Simulation summary

An O_i center in monoclinic Ca5Ga2 (C2/c, No. 15) was studied in r2SCAN meta-GGA (remark: in a cell of 14 atoms), where its binding energy of a single interstitial O atom equals 5.69 eV and its lattice volume expansion due to a single oxygen interstitial equals -22.0 Å³. Interstitial O in K2MgSiO4 (Pca21) was studied in r2SCAN meta-GGA, where its binding energy of a single interstitial O atom equals -0.81 eV, its lattice volume expansion due to a single oxygen interstitial equals 10.9 Å³ and its change in total magnetization of the cell upon insertion of one O atom equals 0.00 Bohr magnetons. Within r2SCAN meta-GGA, an O_i center in hexagonal Ti5CuSb3 (P63/mcm, No. 193) is found to have a binding energy of a single interstitial O atom of 2.41 eV, a lattice volume expansion due to a single oxygen interstitial of 10.6 Å³ and a change in total magnetization of the cell upon insertion of one O atom of 0.00 Bohr magnetons. Within r2SCAN meta-GGA, an O_i center in rhombohedral Ti3Os5Ge2 (R-3m, No. 166) is found to have a binding energy of a single interstitial O atom of 0.34 eV, a lattice volume expansion due to a single oxygen interstitial of 10.1 Å³ and a change in total magnetization of the cell upon insertion of one O atom of 0.00 Bohr magnetons. Within r2SCAN meta-GGA, an O_i center in trigonal Ti10BSb6 (P-31m, No. 162) is found to have a binding energy of a single interstitial O atom of 4.12 eV, a lattice volume expansion due to a single oxygen interstitial of 0.7 Å³ and a change in total magnetization of the cell upon insertion of one O atom of 0.00 Bohr magnetons. Interstitial O in Co3Ta2Te10 (C2/m) was studied in r2SCAN+rVV10, where its binding energy of a single interstitial O atom equals 1.84 eV, its lattice volume expansion due to a single oxygen interstitial equals 25.1 Å³ and its change in total magnetization of the cell upon insertion of one O atom equals 0.00 Bohr magnetons. Interstitial O in tetragonal Ba2YCu3O6 (P4/mmm) was studied in r2SCAN+U, where its binding energy of a single interstitial O atom equals 0.77 eV, its lattice volume expansion due to a single oxygen interstitial equals 0.3 Å³, its change in total magnetization of the cell upon insertion of one O atom equals 0.00 Bohr magnetons and its magnitude of the volume change on inserting one O atom equals 0.3 Å³. An O_i center in trigonal Nb5WOs2 (P3121, No. 152) was studied in r2SCAN meta-GGA, where its binding energy of a single interstitial O atom equals 1.33 eV, its lattice volume expansion due to a single oxygen interstitial equals 8.3 Å³ and its change in total magnetization of the cell upon insertion of one O atom equals 0.00 Bohr magnetons. An O_i center in hexagonal Zr5Al4 (P63/mcm, No. 193) was studied in r2SCAN meta-GGA, where its binding energy of a single interstitial O atom equals 4.70 eV, its lattice volume expansion due to a single oxygen interstitial equals 4.5 Å³ and its change in total magnetization of the cell upon insertion of one O atom equals 0.00 Bohr magnetons. An O_i center in monoclinic BaTiW29Al4Ge2B32 (P2/m, No. 10) was studied in r2SCAN meta-GGA, where its binding energy of a single interstitial O atom equals 3.56 eV, its lattice volume expansion due to a single oxygen interstitial equals 2.7 Å³ and its change in total magnetization of the cell upon insertion of one O atom equals 0.00 Bohr magnetons. An O_i center in cubic Nb3Ni (Pm-3n, No. 223) was studied in r2SCAN meta-GGA (remark: in a cell of 16 atoms), where its binding energy of a single interstitial O atom equals 2.66 eV and its lattice volume expansion due to a single oxygen interstitial equals 8.0 Å³. Interstitial O in K2CdO2 (Pbcn) was studied in r2SCAN meta-GGA, where its binding energy of a single interstitial O atom equals 0.11 eV, its lattice volume expansion due to a single oxygen interstitial equals 12.0 Å³ and its change in total magnetization of the cell upon insertion of one O atom equals 0.00 Bohr magnetons. Interstitial O in K6Mo2O9 (P-3m1) was studied in r2SCAN meta-GGA, where its binding energy of a single interstitial O atom equals 0.88 eV, its lattice volume expansion due to a single oxygen interstitial equals 11.4 Å³ and its change in total magnetization of the cell upon insertion of one O atom equals 0.00 Bohr magnetons. Within r2SCAN+U, interstitial O in Sr4Fe4O11 (Cmmm) (remark: may include the filling of a band) is found to have a binding energy of a single interstitial O atom of -0.16 eV. Within r2SCAN meta-GGA, an O_i center in orthorhombic Zr6SiSb2 (Immm, No. 71) is found to have a binding energy of a single interstitial O atom of 4.54 eV, a lattice volume expansion due to a single oxygen interstitial of 6.7 Å³ and a change in total magnetization of the cell upon insertion of one O atom of 0.00 Bohr magnetons. An O_i center in hexagonal Zr6Ge2Si (P-62m, No. 189) was studied in r2SCAN meta-GGA, where its binding energy of a single interstitial O atom equals 4.37 eV, its lattice volume expansion due to a single oxygen interstitial equals 6.6 Å³ and its change in total magnetization of the cell upon insertion of one O atom equals 0.00 Bohr magnetons.